First-principles data

Q: What does r²SCAN+rVV10 give for yellow-phase CsSnI$_3$ (Pnma)?
A: The conduction-band effective mass is 0.64 m0.

Task: estimate the DFT (r2SCAN) result for rhombohedral Rb$_4$CaF$_6$ (R$\bar{3}$c).
Answer: conduction-band effective mass 0.55 m0

Task: estimate the r²SCAN+rVV10 result for LaInGeSe4 (P21).
Answer: conduction-band effective mass 0.57 m0

Task: estimate the r²SCAN+rVV10 result for rhombohedral Cs$_2$MgZnCl$_6$ (R$\bar{3}$m).
Answer: conduction-band effective mass 0.56 m0

Task: estimate the r²SCAN+rVV10 result for PbAs2Se4 (R-3m).
Answer: conduction-band effective mass 0.17 m0

Task: estimate the DFT (r2SCAN) result for CdGaBO4 (I-4).
Answer: conduction-band effective mass 0.37 m0

Task: estimate the r²SCAN+rVV10 result for Ba6PN2F3 (C2/m).
Answer: conduction-band effective mass 0.63 m0

Q: What does DFT (r2SCAN) give for CsZnPdF6 (Imma)?
A: The conduction-band effective mass is 6.90 m0.

Q: What does r²SCAN+rVV10 give for triclinic Mg$_5$Al(OH)$_{13}$·4H$_2$O (P1)?
A: The conduction-band effective mass is 1.00 m0.

Q: What does DFT (r2SCAN) give for LaCuO3 (P21/c)?
A: The conduction-band effective mass is 11.00 m0.

Task: estimate the r²SCAN+rVV10 result for monoclinic KNaAgBr$_3$ (P2$_1$/m).
Answer: conduction-band effective mass 0.53 m0

Task: estimate the r²SCAN+U+rVV10 result for Fe5(TeO3)6Cl2 (P1).
Answer: conduction-band effective mass 17.00 m0

Q: What does DFT (r2SCAN) give for hexagonal Y$_2$CuAuO$_4$ (P$\bar{6}$m2)?
A: The conduction-band effective mass is 0.61 m0.

Q: What does r²SCAN+rVV10 give for C4H4BrN2NaO3 (C2/c)?
A: The conduction-band effective mass is 14.00 m0.

Q: What does r²SCAN+rVV10 give for trigonal Li$_2$Hf(BO$_3$)$_2$ (P$\bar{3}$)?
A: The conduction-band effective mass is 1.80 m0.

Q: What does DFT (r2SCAN) give for triclinic LuMoO$_4$Cl (P$\bar{1}$)?
A: The conduction-band effective mass is 2.00 m0.